First-principles data

When an ordered monolayer of C6H6O (R-OH → RO* + H*, R = phenyl, H* on a surface anion) on pristine MgO(100) (packing density 4.55 molecules/nm², 2 per supercell) is calculated with rev-vdW-DF2 (remark: protons moved, so the layer isn't quite the equation's product), the average number of bonds anchoring the adsorbate to the surface is 1 per molecule and the average O–Mg bond length (molecule–surface) is 2.08 angstrom. We ran HSE06 on In on Ge's site next to interstitial Li in diamond-cubic Ge (space group Fd-3m) (at the measured lattice, charge 0, C3v symmetry) and found that its Li–Ge separation averaged over 3 neighbours of the defect's lithium atom (64-site supercell, single-k-point sampling) is 2.555 angstrom. When the Σ3 (111)[1-10] STGB in fcc Ag (mode I loading normal to the GB, 0 K, lateral lattice clamped, bicrystal with 12 sites, narrowest span 2.9 Å, interboundary distance 14 Å, 450 eV cutoff) is calculated with PBEsol (remark: not checked against measurements; usually a few % past an instability), the ideal tensile strength σ_max (peak normal stress) is 15.5 GPa. When oxygen at the sulfur position adjacent to fluorine at the sulfur position (O(S)–F(S)) in 2H-MoS₂ (space group P6₃/mmc) (2H polytype, at the measured lattice, charge +1, C3v symmetry, local vibrational mode: the 2nd highest of 3, 2-fold degenerate) is calculated with r2SCAN, the harm. freq. is 515 1/cm and the harmonic frequency ω with the defect oxygen atom labeled as ¹⁸O instead of ¹⁶O is 489 1/cm. We ran ωB97M-V/SMD//B3LYP-D4 on the aqueous oxidation of the Si-P bond of Si(OH)3-PH2 (a cluster model of phosphorus-doped silicon) by HO2⁻ (explicit solvation by 3 extra H2O, etchant conc. 1 M, nonconcerted oxidation, alternate mechanism to the lowest found) (remark: this method missed its lab check) and found that its ΔG‡ at 25 °C (maximum rise in G from the reactants or any prior minimum) is 58.8 kJ mol⁻¹. When the gas-phase dissociation MgCp(NHtBu) → MgCp + NHtBu is calculated with r2SCAN-D4//ωB97X-D3(BJ) (remark: not checked against measurements), the D_0 is 3.06 eV. When interstitial H in amorphous In-Mg oxide (In:Mg = 5:1) (145-atom sample no. 4) is calculated with HISS (remark: a learned potential made the glass; the activation energy is too high, to judge by measurements on In-Ga-Zn oxides), the percolation barrier for migration, referenced to the deepest site, charge +1 is 1.24 eV. We ran HSE06 on platinum at the titanium position (Pt(Ti)) in tetragonal SrTiO₃ (charge +1, spin 1/2, about C1 symmetry, nucleus: O with 1 Pt at 1.95 Å, 1 Ti at 2.01 Å and 2 Sr at 2.65 to 2.69 Å, 1.95 Å from the atom with the most spin) (remark: some of the distortion may be the host's own) and found that its oxygen-17 hyperfine interaction tensor eigenvalue closest to zero is 8.25 MHz, its intermediate-magnitude principal value of the ¹⁷O hyperfine tensor is 9.58 MHz, its largest-magnitude principal value of the ¹⁷O hyperfine tensor is -35.9 MHz and its core contribution to the ¹⁷O Fermi contact term is 11.8 MHz. We ran binary-encounter-Bethe (BEB) theory on Hartree-Fock orbitals with an ωB97M-V threshold on gaseous Co(CF3)(CO)4 (name: tetracarbonyl(trifluoromethyl)cobalt) (remark: not checked against measurements; its ionization threshold is unsure) and found that its maximum total electron ionization cross section σ_max is 16.9 Å² and its electron energy E_max at peak ionization cross section is 114 eV. We ran optB88-vdW//rev-vdW-DF2 on AlH3(N(CH3)3) adsorbed on Al-terminated γ-TiAl(110) precovered with 6.6 I per nm² (slab cell with a surface area of 1.37 nm²) (remark: the same calculation in rev-vdW-DF2 missed its lab check on clean surfaces; the layer rearranges into a higher form than its reference, and a lower one may exist; it may split as it lands; may include a further rebuilding of the surface; it binds differently on the clean surface) and found that its shift in adsorption energy vs. the clean surface (positive if weaker) is 1.01 eV. We ran HSE06 on iron at the aluminum position (Fe(Al)) in AlN (charge -1, spin 2, about Cs symmetry, nucleus: N with 3 Al at 1.84 Å and 1 Fe at 2.08 Å, 2.08 Å from the atom with the most spin) and found that its p contribution to the site's PAW-sphere spin magnetisation is 0.024 electrons. When H₃PO₄-assisted hydrolysis of the Si–N bond in the silicon nitride cluster model Si(NHSiH₃)₂F-NHSiH₃ in aqueous solution (3 additional explicit H₂O, etchant at 1 mol L⁻¹, associative reaction path) is calculated with LC-ωPBE-D3(BJ)/SMD//B3LYP-D4 (remark: this method missed its lab check), the ΔG_TS7 relative to the separated reactants, Si-N cleavage, 25 °C is 38.3 kJ mol⁻¹. When Re adatom on free-standing single-layer hexagonal BN with a four-atom vacancy (one N plus its three nearest neighbours) whose 6 rim atoms are singly H-terminated is calculated with r2SCAN+rVV10 (remark: this method missed its lab check; a lower state that displaces an atom of the sheet isn't counted), the binding energy at the most stable site, relative to the free atom (positive = bound) is 0.31 eV, the formation energy at the most stable site, referenced to bulk Re is 7.65 eV and the lowest-energy-site energy with respect to an adatom on the pristine monolayer is -0.09 eV. We ran r2SCAN on an ordered alloy with C substituting for 1 of 8 N atoms in TiN (space group Fm-3m) (neutral Ti8N7C cell of symmetry Fm-3m, in tension along [100], other stresses relaxed) and found that its stored elastic energy at 15% elongation is 198.1 meV per atom, its stored elastic energy at 17.5% elongation is 242.9 meV per atom and its stored elastic energy at 20% elongation is 286.3 meV per atom. We ran r2SCAN on HSE06 geometries on Sn on Hf's site next to W on Hf's site in monoclinic HfO2 (space group P21/c) (charge -2, spin 1, about C1 symmetry, nucleus: Sn with 4 O at 2.16 to 2.47 Å, part of the defect, 3.25 Å from the atom with the most spin) (remark: the isotropic part lacks core polarization) and found that its isotropic ¹¹⁹Sn hyperfine coupling constant A_iso is 18.1 MHz and its anisotropic ¹¹⁹Sn hyperfine coupling constant b (A∥ = a + 2b) is -3.98 MHz. We ran r2SCAN+rVV10 on the reaction Ge-O + HBr → Ge-Br + H-O of one molecule with one Ge-O bond in GeO₂ glass (reacted configuration for one typical 1.76 Å bond, starting first shell of attacked Ge: 4 O, of departing O: 2 Ge, starting angle at O 116°) (remark: a learned potential made the glass; the attacked bond doesn't fully break) and found that its Ge(attacked)–O(leaving) distance is 1.96 angstrom, its interatomic distance from the attacked Ge center to the Br of the reacting molecule is 2.43 angstrom, its Br–H distance (Br from the molecule, H the transferred atom) is 3.64 angstrom and its internuclear distance r from the migrating H to the leaving-group O is 0.98 angstrom. We ran HSE06 ΔSCF on r2SCAN+rVV10 geometries on a surface Zn atom (bonded to 2 O and 2 F, and to Cl of the adsorbate; 2.6 Å below the adsorbate-free surface's top heavy atom) beside reacted TiCl4 (split into Cl3Ti (on F, O and Zn) and Cl (on Zn)) on wurtzite ZnO(10-10) fluorinated to 11.9 F/nm² (at a coverage of 0.75/nm²) (remark: its lab check passed, but had no case like this; the surface is metastable, as it has a lower form; other products may be lower) and found that its Zn 2p3/2 relative binding energy (substrate line set to zero) is 0.84 eV. We ran PBEsol at r2SCAN's lattice on hydrogen at an interstitial site adjacent to lanthanum at the hafnium position (Hᵢ–La(Hf)) in ordered Hf₀.₅Zr₀.₅O₂ (space group Pc) (polar orthorhombic phase, Hf and Zr in alternate (001) planes, charge -2, C1 symmetry, local vibrational mode: the 2nd highest of 3) and found that its harm. freq. is 1094 1/cm. When an In atom (neighbours O at 2.06, 2.14, 2.21, 2.25 and 2.26 Å; nearest metal Zn at 3.01 Å; 3.97 Å from the defect) at an O vacancy with one H 2.7 Å away (charge 0; as H on metal; the missing O was bonded to 2 In and 1 Zn; the metals nearest to the vacant site are In at 1.7 Å, Zn at 2.1 Å, In at 2.2 Å, In at 3.1 Å and Zn at 3.7 Å) in amorphous In-Zn oxide (In:Zn = 1:1) is calculated with HSE06 on r2SCAN geometries (remark: not checked against measurements; a learned potential made the glass; this method's Ga and In couplings were 30 to 70% too small in two measured radicals; the isotropic part lacks core polarization; this form is never the stable one in HSE06), the ¹¹⁵In hyperfine tensor average (Axx + Ayy + Azz)/3 is 42.0 MHz, the A_min(¹¹⁵In) (hyperfine principal value of smallest magnitude) is 39.8 MHz, the principal ¹¹⁵In hyperfine coupling constant of intermediate magnitude is 40.2 MHz and the ¹¹⁵In hyperfine interaction along the principal axis of strongest coupling is 46.0 MHz. We ran r2SCAN on W at the grain boundary of a Σ3 (112)[1-10] symmetric tilt bicrystal of fcc Cu (occupying Cu lattice sites, 3.19 solutes per nm²) and found that its nearest-neighbor W-Cu distance (shortest) is 2.53 angstrom, its Bader partial charge on the W solute is 0.56 e and its change in grain boundary normal expansion with respect to the clean boundary is 0.09 angstrom. When the nearest metal to an H on metal at an O vacancy holding one H (charge -1; with two electrons trapped on metals) in amorphous phase of In-Ga-Zn-O with 3:1:1 cation stoichiometry is calculated with LAK ΔSCF on r2SCAN geometries (remark: not checked against measurements; a learned potential made the glass; without the cell's charged background, about 0.2 eV higher per unit of positive charge; most sites may ionize in a larger cell; some sites include a lasting rearrangement of the glass; most sites are probably less stable than at charge +1), the In 3d XPS binding energy shift from the indium average of the defect-free film, mean of the 4 sites coordinated to 4 O and 1 H is -0.06 eV and the In 3d XPS binding energy shift from the indium average of the defect-free film, mean of the 6 sites coordinated to 5 O and 1 H is 0.00 eV. We ran rev-vdW-DF2 on the band of the bend of OH bonded to Hf and Si (one mode per cell) at the reacting site after the step Hf-O-H* + SiMe3(NMe2) → Hf-O-SiMe3* + HNMe2 (earlier: HfCl4 binds at O-H and loses Cl as HCl, then H2O replaces the grafted group's Cl with OH, releasing HCl (three times)) on hydroxylated (101) face of α-cristobalite SiO₂ with 4.9 OH nm⁻² present as single silanols (1.6 nm² per periodic cell) (remark: such values missed their lab check in r2SCAN+rVV10; another conformer than in r2SCAN+rVV10; the product may have lower forms) and found that its harm. freq. is 966 1/cm. When Mg on Si's site next to interstitial F in 4H-SiC (space group P63mc) (4H polytype, charge +1, spin 1, on the quasi-cubic site of Si, about Cs symmetry, nucleus: F with 1 C at 1.45 Å and 1 Mg at 1.78 Å, part of the defect, 2.53 Å from the atom with the most spin) is calculated with r2SCAN on HSE06 geometries, the site spin magnetisation (Voronoi-cell integration) is 0.039 electrons. We ran PBEsol ΔSCF on HSE06 geometries on a Si atom (bonded to 1 F at 1.58 Å, 2 O at 1.64 to 1.65 Å and 1 N at 1.75 Å; bonded to the added F; 2.4 Å into the amorphous Si4O5N2 from the interface) at an O vacancy with added F (charge 0; spin moment 1 μB; 2.1 Å into the amorphous Si4O5N2 from the interface) in a stack of Si₄O₅N₂/Si(001) (remark: atoms' shifts narrowly missed their lab check; one small model of the interface; the frozen core made Si's shifts 12% too large in test molecules) and found that its initial-state component of the Si 2p CLS vs. the same atom in the defect-free cell is 0.16 eV and its final-state (screening) contribution to the Si 2p binding energy shift relative to the same atom in the defect-free structure is 0.16 eV. When an ordered monolayer of the amine C10H6F17N (R-NH2 → RNH2*, R = 1H,1H,2H,2H-perfluorodecyl) on pristine RuAl(110) is calculated with r2SCAN+rVV10 on rev-vdW-DF2 geometries (remark: this kind of calculation missed its lab check; r2SCAN+rVV10's magnetism here may be an artefact), the grafting density giving the lowest per-molecule energy (of 2.28, 2.66 and 3.19) is 2.28 molecules/nm². When the band of the C-H stretch of CH3 bonded to C (the lower in wavenumber of 2 such; one mode per cell) at the reacting site after the step ZnEt2 → ZnEt* + Et* on Ru(0001) covered by a quarter monolayer of hcp-hollow O in a (2×2) structure (1.0 nm² per periodic cell) is calculated with r2SCAN+rVV10 (remark: not checked against measurements; the product may have lower forms), the integrated IR absorption intensity per cell, polarised along the surface normal is 11 km/mol. We ran ωB97M-V/SMD//B3LYP-D4 on Y–O bond cleavage in Y(OH)F(H₂O)-OY(OH)₂(H₂O) (a cluster model of Y₂O₃) by HF in aqueous solution (3 additional explicit water molecules, 1 M etchant, pathway in which the metal first binds the incoming group) (remark: this method missed its lab check; the metal has fewer neighbors than in many solids, so may react far more easily than its film; the metal may hold too few waters; ωB97M-V's barriers on metals are below measured ones; forms with a further bridge, which can be much lower, were left out) and found that its ΔG‡ component at 25 °C from the electronic energy in vacuum is 79.3 kJ mol⁻¹, its contribution of implicit solvation to the free energy of activation at 25 °C is -30.8 kJ mol⁻¹, its ZPE contribution to ΔG‡ at 25 °C is -10.1 kJ mol⁻¹, its ΔH_therm contribution to ΔG‡(25 °C) is -0.2 kJ mol⁻¹ and its −TΔS‡ at 25 °C is -1.5 kJ mol⁻¹. We ran ωB97M-V/SMD//B3LYP-D4 on the fourth transition state in the aqueous cleavage of the Si-O bond of Si(OH)3-OSi(CH3)3 (a cluster model of a silylated oxide or low-k film) by HF with H3O⁺ (3 further explicit waters, etchant at 1 mol/L, its parts already together, associative path; at this point: Si-O breaks) and found that its Wiberg index of the scissile Si–O bond to the leaving group is 0.13, its IAO net charge q(Si) of the central atom is 1.99 e and its IAO charge on the leaving O is -0.87 e. When a native carbon interstitial (Cᵢ) in C (space group Fd-3m) (charge -1, D2 but nearly D2d symmetry, local vibrational mode: the 2nd highest of 2) is calculated with r2SCAN, the fractional contribution of the defect's carbon atom to the kinetic energy of the mode is 0.58, the fractional contribution to the mode kinetic energy from one C neighbor 1.39 Å from the defect's C is 0.21, the fractional contribution to the mode kinetic energy from one C neighbor 1.40 Å from the defect's C is 0.19 and the displacement angle θ relative to ⟨110⟩ (defect C) is 2 °. When diffusion of Ag along the fcc Rh Σ5 (310)[001] symmetric tilt GB is calculated with RPBE (remark: the same calculation in r2SCAN missed its lab check; may depend on the cell's width), the Ea along [001], with any defect formation energy included is 1.90 eV, the Ea along [1-30], with any defect formation energy included is 2.05 eV, the activation energy in the easiest direction minus the bulk value is -1.30 eV and the Qgb − Qv + E_seg (minimum over directions, E_seg < 0 for segregation) is -2.01 eV. We ran RPBE//rev-vdW-DF2 on atomic I adsorbed on Si-terminated tetragonal WSi2(112) precovered with 5.6 I per nm² (1.24 nm² cell) (remark: the same calculation in rev-vdW-DF2 missed its lab check on clean surfaces; the surface itself rearranges; the layer rearranges into a higher form than its reference, and a lower one may exist; the layer has a lower arrangement that the search missed; may include a further rebuilding of the surface) and found that its adsorption energy (negative values indicate binding) is -0.57 eV and its shift in adsorption energy vs. the clean surface (positive if weaker) is 1.78 eV. We ran PBEsol on r2SCAN geometries on iron interstitial migration in Ti₃SiC₂ (space group P6₃/mmc) (remark: not checked against measurements) and found that its Em in the (001) plane is 0.58 eV, its upper bound on the barrier to 3D long-range migration, Em is 5.65 eV and its solution energy at the highest saddle point, relative to bulk Fe is 1.47 eV.